bare Cu(111) surface, inhibitor layer of N,N-dimethylaniline (bound by PhNMe2 → C8H10N* + ½ H2), 1.48 nm² surface unit cell; optB88-vdW//r²SCAN+rVV10 (remark: r2SCAN+rVV10 missed its lab check on layers' densities and losses; the full layer is unfavourable at 200 °C and 100 Pa; this layer may not form); reaction energy per newly adsorbed molecule as the surface density rises from 1.3 to 2 molecules/nm²: -0.21 eV; reaction energy per newly adsorbed molecule as the surface density rises from 2 to 2.7 molecules/nm²: 0.07 eV